First-principles data

Task: estimate the LAK on r2SCAN geometries result for a Ga atom (bonded to 4 O; 2.95 Å from the defect) at interstitial H (charge +1; as a hydroxyl; nearest metals In at 2.7 Å, In at 2.8 Å, In at 2.8 Å, Ga at 3.0 Å and In at 3.2 Å) in amorphous In-Ga oxide (In:Ga = 3:1) (remark: such values missed their lab check; a learned potential made the glass; includes a lasting rearrangement of the glass).
Answer: ⁷¹Ga quadrupolar coupling constant C_Q 17.7 MHz

Q: What does HSE06 on r2SCAN geometries give for a Ga atom (bonded to 4 O at 1.80 to 1.91 Å) in low-density a-InGaZnO4 (ρ = 5.24 g/cm³) (quenched sample no. 5, free of defects) (remark: such values missed their lab check; a learned potential made the glass)?
A: The ⁷¹Ga quadrupolar coupling constant C_Q is 18.9 MHz.

Q: What does HSE06 on r2SCAN geometries give for a Ga atom (bonded to 4 O; 3.67 Å from the defect) at an O vacancy holding one H (charge -1; as H on metal; the missing O was bonded to 3 Ga; nearest metals Ga at 1.4 Å, In at 2.1 Å, Zn at 2.4 Å, Ga at 3.3 Å and Ga at 3.4 Å) in amorphous indium gallium zinc oxide with an atomic ratio of In:Ga:Zn = 1:3:2 (remark: such values missed their lab check; a learned potential made the glass; metals trap two of the electrons, and in HSE06 such forms are almost never as stable as charge +1)?
A: The ⁷¹Ga quadrupolar coupling constant C_Q is -18.3 MHz.

Task: estimate the HSE06 on r2SCAN geometries result for a Ga atom (bonded to 4 O; 2.60 Å from the defect) at interstitial H (charge -1; as a hydroxyl; nearest metals Ga at 2.3 Å, Zn at 2.5 Å, Ga at 2.6 Å, In at 2.8 Å and In at 2.8 Å) in amorphous indium gallium zinc oxide with an atomic ratio of In:Ga:Zn = 3:2:1 (remark: such values missed their lab check; a learned potential made the glass; metals trap two of the electrons, and in HSE06 such forms are almost never as stable as charge +1; includes a lasting rearrangement of the glass).
Answer: ⁷¹Ga quadrupolar coupling constant C_Q -21.4 MHz

Q: What does LAK on r2SCAN geometries give for a Ga atom (bonded to 4 O; 2.39 Å from the defect) at interstitial H (charge +1; as a hydroxyl; nearest metals Zn at 2.4 Å, Ga at 2.4 Å, In at 2.4 Å, Ga at 2.8 Å and In at 2.8 Å) in amorphous indium gallium zinc oxide with an atomic ratio of In:Ga:Zn = 1:2:1 (remark: such values missed their lab check; a learned potential made the glass)?
A: The ⁷¹Ga quadrupolar coupling constant C_Q is 20.4 MHz.

Q: What does HSE06 on r2SCAN geometries give for a Ga atom (bonded to 4 O; 3.77 Å from the defect) at an O vacancy holding two H (charge 0; as two H on metals; the missing O was bonded to 2 Ga and 2 Zn; nearest metals Ga at 1.9 Å, Zn at 2.3 Å, Zn at 2.7 Å, Zn at 3.0 Å and Ga at 3.0 Å) in amorphous gallium zinc oxide with an atomic Ga:Zn ratio of 1:1 (remark: such values missed their lab check; a learned potential made the glass)?
A: The ⁷¹Ga quadrupolar coupling constant C_Q is 14.6 MHz.

Task: estimate the LAK on r2SCAN geometries result for a Ga atom (bonded to 4 O at 1.82 to 1.88 Å) (the lower in coupling of 2 such) in amorphous In-Ga-Zn oxide (In:Ga:Zn = 2:2:1) (defect-free, quenched sample 8) (remark: such values missed their lab check; a learned potential made the glass).
Answer: ⁷¹Ga quadrupolar coupling constant C_Q 14.2 MHz

Q: What does DFT (r2SCAN) give for a Ga atom (bonded to 4 O; to 5 O without the defect; 2.23 Å from the defect) at interstitial H (charge +1; as a hydroxyl; nearest metals Ga at 2.2 Å, Ga at 2.3 Å, Ga at 2.6 Å, Ga at 2.9 Å and Ga at 2.9 Å) in glassy Ga2O3 (remark: such values missed their lab check; a learned potential made the glass; includes a lasting rearrangement of the glass)?
A: The ⁷¹Ga quadrupolar coupling constant C_Q is -20.0 MHz and the asymmetry parameter η of the electric field gradient tensor is 0.88.